Calculated properties

We ran RPBE at r2SCAN's lattice on Hf on Zr's site next to N on O's site in monoclinic ZrO2 [P21/c] (charge +2, at a 3-fold site of O, C1 symmetry) and found that its N-O bond distance at the defect site is 1.394 Å.